Calculated properties

Task: estimate the r²SCAN+U result for FePO4 (I-43d, cubic).
Answer: net magnetic moment μ 0.00 μB/atom

Q: What does DFT-PBE give for GaMo5Li2 (P4/mmm, tetragonal)?
A: The net magnetic moment μ is 0.00 μB/atom.

Q: What does DFT-PBEsol give for YCrO4 (I41/amd)?
A: The net magnetic moment μ is 0.17 μB/atom.

Q: What does r²SCAN+U give for La2CoPtO6 (P21/c)?
A: The net magnetic moment μ is 0.00 μB/atom.

Task: estimate the DFT-r2SCAN result for BiGeOsO6 (P312, trigonal).
Answer: net magnetic moment μ 0.00 μB/atom

Task: estimate the DFT-PBEsol result for AgTi5Sb3 (P63/mcm, hexagonal).
Answer: net magnetic moment μ 0.00 μB/atom

Q: What does DFT-r2SCAN give for Na3SbS4 (I-43m, cubic)?
A: The net magnetic moment μ is 0.00 μB/atom.

Q: What does DFT-r2SCAN give for InCsP2O7 (P312, trigonal)?
A: The net magnetic moment μ is 0.00 μB/atom.